First-principles data

Formula & Method & Remark & Result \\
\hline
orthorhombic GeAsSe(001)/tetragonal silver hexafluorotantalate (001) interface & r2SCAN+rVV10 & - & ideal work of separation (W$_{sep}$) 0.571 J m-2; shortest distance across the interface 2.65 Å; interface dipole -1.28 eV \\
hexagonal niobium diselenide (0001)/orthorhombic chromium tetraboride (001) interface & r2SCAN+rVV10 & - & ideal work of separation (W$_{sep}$) 1.42 J m-2; shortest distance across the interface 2.10 Å; ΔΦ (NbSe$_2$ relative to CrB$_4$) 1.08 eV \\
hexagonal titanium diboride (10$\bar{1}$2)/tetragonal Cu$_2$CdGeTe$_4$(001) interface & r2SCAN+rVV10 & this method failed a lab check: work of separation & ideal work of separation (W$_{sep}$) 2.30 J m-2 \\
tetragonal Ba$_2$ZnN$_2$(001)/cubic lanthanum phosphide (100) interface & r2SCAN+rVV10 & - & ideal work of separation (W$_{sep}$) 1.50 J m-2; shortest distance across the interface 2.54 Å; interface dipole -3.38 eV \\